PBEsol on HSE06 geometries predicts that C on B's site next to a vacancy of N in BN (F-43m) (charge +1, spin 1/2, about C3v symmetry, nucleus: B with 3 N at 1.52 to 1.54 Å, 2.75 Å from the atom with the most spin, mean of 3 alike) has an isotropic ¹¹B hyperfine coupling constant of 32.2 MHz, an A_dip(¹¹B) (A∥ = A_iso + 2A_dip) of 5.19 MHz, a ¹¹B nuclear quadrupole coupling eQV_zz/h of 1.70 MHz and a net spin within the atom's Voronoi cell of 0.076 electrons.
DD-PBE0 on HSE06 geometries predicts that B on Al's site next to Si on Al's site in wurtzite AlN (P63mc) (charge 0, spin 1/2, about C1 symmetry, nucleus: B with 3 N at 1.59 Å and 1 Al at 2.46 Å, part of the defect and with the most spin) has an isotropic ¹¹B hyperfine coupling constant of 98.5 MHz, an A_dip(¹¹B) (A∥ = A_iso + 2A_dip) of 32.9 MHz, a ¹¹B nuclear quadrupole coupling eQV_zz/h of 0.16 MHz and a net spin within the atom's Voronoi cell of 0.475 electrons.
r2SCAN on HSE06 geometries predicts that the boron-beryllium pair (B(C)–Be(Si)) in 4H-SiC (4H polytype, charge 0, spin 1/2, on the hexagonal site of Si and the quasi-cubic site of C, about Cs symmetry, nucleus: B with 3 Si at 1.93 to 1.96 Å, part of the defect and with the most spin) (remark: this charge is never the stable one; probably depends on the cell's size; in a test radical the isotropic part was over 25% off the all-electron value) has an isotropic ¹¹B hyperfine coupling constant of 9.12 MHz and an A_dip(¹¹B) (A∥ = A_iso + 2A_dip) of 10.1 MHz.